DFT results

SiF2 adsorbate on the (101) surface of α-cristobalite SiO2 bearing 2.4 Me3SiO– and 2.4 OH groups per nm², coverage 0.61 × 10¹⁴ cm⁻², molecular state by r2SCAN+rVV10 (remark: distant slab atoms move, so it may depend on the cell's size; one of several forms of this termination; at best metastable, as a reacted form is lower in r2SCAN+rVV10) => surface distortion energy 0.24 eV, E_def(adsorbate) 0.04 eV, interaction energy between the deformed adsorbate and the deformed surface -1.01 eV, nonlocal dispersion contribution to the adsorption energy -0.26 eV, change in zero-point energy upon adsorption 0.04 eV, highest-frequency harmonic mode of the adsorbate 795 cm-1
H2O on amorphous HfO2 with 6.7 OH/nm², coverage 0.84 × 10¹⁴ cm⁻², molecular state by r2SCAN+rVV10 (remark: one small patch, and a learned potential made the glass) => surface distortion energy 0.42 eV, E_def(adsorbate) 0.03 eV, interaction energy between the deformed adsorbate and the deformed surface -1.41 eV, nonlocal dispersion contribution to the adsorption energy -0.16 eV, change in zero-point energy upon adsorption 0.13 eV, highest-frequency harmonic mode of the adsorbate 3722 cm-1
SiH3(NMe2) adsorbed on β-Si3N4(0001) with 6.0 OH and 6.0 NH per nm², coverage 0.67 × 10¹⁴ cm⁻², molecular state by r2SCAN+rVV10 (remark: the surface is metastable, as it has a lower form) => surface distortion energy 0.22 eV, E_def(adsorbate) 0.04 eV, interaction energy between the deformed adsorbate and the deformed surface -0.94 eV, nonlocal dispersion contribution to the adsorption energy -0.25 eV
Nb(OEt)5 adsorbed on hydroxylated α-Al2O3(0001), with 15.3 bridging OH per nm², coverage 0.73 × 10¹⁴ cm⁻², molecular state by r2SCAN+rVV10 => surface distortion energy 0.61 eV, E_def(adsorbate) 1.14 eV, interaction energy between the deformed adsorbate and the deformed surface -3.69 eV, nonlocal dispersion contribution to the adsorption energy -0.98 eV
SiCl4 adsorbed on bare AlN(10-10), coverage 1.08 per nm², intact by r2SCAN+rVV10 (remark: at best metastable, as a reacted form is lower in r2SCAN+rVV10) => surface distortion energy 0.03 eV, E_def(adsorbate) 0.05 eV, interaction energy between the deformed adsorbate and the deformed surface -0.83 eV, nonlocal dispersion contribution to the adsorption energy -0.37 eV, change in zero-point energy upon adsorption 0.02 eV, highest-frequency harmonic mode of the adsorbate 643 cm-1
hydroxylated monoclinic ZrO2(-111) (4.5 bridging OH per nm²) with adsorbed CH2F2, coverage 0.75 × 10¹⁴ cm⁻², molecular state by r2SCAN+rVV10 => surface distortion energy 0.04 eV, E_def(adsorbate) 0.02 eV, interaction energy between the deformed adsorbate and the deformed surface -0.73 eV, nonlocal dispersion contribution to the adsorption energy -0.22 eV, change in zero-point energy upon adsorption 0.04 eV, highest-frequency harmonic mode of the adsorbate 3182 cm-1
AlCl3 adsorbed on Si(100)-(2×1) with one NH2 and one H per dimer, all NH2 on the same side of the row, coverage 0.85 × 10¹⁴ cm⁻², molecular state by r2SCAN+rVV10 => surface distortion energy 0.34 eV, E_def(adsorbate) 0.51 eV, interaction energy between the deformed adsorbate and the deformed surface -2.96 eV, nonlocal dispersion contribution to the adsorption energy -0.29 eV, change in zero-point energy upon adsorption 0.03 eV, highest-frequency harmonic mode of the adsorbate 552 cm-1
AsH3 adsorbed on Ru(0001), with a quarter layer of O in hcp hollows (2×2), coverage 0.99 per nm², intact by r2SCAN+rVV10 (remark: at best metastable, as a reacted form is lower in r2SCAN+rVV10) => surface distortion energy 0.03 eV, E_def(adsorbate) 0.10 eV, interaction energy between the deformed adsorbate and the deformed surface -1.77 eV, nonlocal dispersion contribution to the adsorption energy -0.31 eV, change in zero-point energy upon adsorption 0.08 eV, highest-frequency harmonic mode of the adsorbate 2229 cm-1
HCOOH adsorbed on Co(0001), with a full layer of H in fcc hollows, coverage 1.19 per nm², intact by r2SCAN+rVV10 (remark: at best metastable, as a reacted form is lower in r2SCAN+rVV10) => surface distortion energy 0.01 eV, E_def(adsorbate) 0.00 eV, interaction energy between the deformed adsorbate and the deformed surface -0.29 eV, nonlocal dispersion contribution to the adsorption energy -0.16 eV, change in zero-point energy upon adsorption 0.01 eV, highest-frequency harmonic mode of the adsorbate 3575 cm-1
HF adsorbed on TiN(111), with a full layer of O in the places of the next N, and H on one O in three, coverage 1.08 per nm², intact by r2SCAN+rVV10 (remark: an idealized termination) => surface distortion energy 0.07 eV, E_def(adsorbate) 0.07 eV, interaction energy between the deformed adsorbate and the deformed surface -0.82 eV, nonlocal dispersion contribution to the adsorption energy -0.08 eV, change in zero-point energy upon adsorption 0.07 eV, highest-frequency harmonic mode of the adsorbate 3008 cm-1
EtOH adsorbed on diamond(100)-(2×1), with one H on each dimer atom, coverage 0.99 × 10¹⁴ cm⁻², molecular state by r2SCAN+rVV10 => surface distortion energy 0.00 eV, E_def(adsorbate) 0.00 eV, interaction energy between the deformed adsorbate and the deformed surface -0.28 eV, nonlocal dispersion contribution to the adsorption energy -0.19 eV
atomic O adsorbed on GaAs(100)-(2×2), ending in As dimers with one H each, θ = 0.78 nm⁻² by r2SCAN+rVV10 (remark: at best metastable, as a reacted form is lower in r2SCAN+rVV10; a bond of the surface opens) => surface distortion energy 1.64 eV, interaction energy between the deformed adsorbate and the deformed surface -6.46 eV, nonlocal dispersion contribution to the adsorption energy -0.06 eV, change in zero-point energy upon adsorption 0.07 eV, highest-frequency harmonic mode of the adsorbate 545 cm-1